α-cristobalite SiO2(101) surface with 4.9 single silanol groups/nm², reaction O-GaEt2* + H → O-GaEt(CH2CH2)* + H2 (hydrogen abstraction by a radical; following O-H* + GaEt3 → O-GaEt2* + C2H6; the grafted Ga is bonded to one O and one OH of the surface), 1.63 nm² supercell by r2SCAN+rVV10 (remark: no other adsorption site was searched) → zero-point correction to the adsorption energy of the unreacted molecule 0.00 eV
fluorinated bixbyite In2O3(111), with 3.4 F per nm², ligand transfer F* + HCOOH → HCOO* + HF, which hands HCOO to a top In atom (originally bonded to 3 O and 3 F), 1.78 nm² cell by r2SCAN+rVV10 (remark: the reagent may bind far more strongly at the surface's O) → ΔZPE of adsorption before reaction -0.02 eV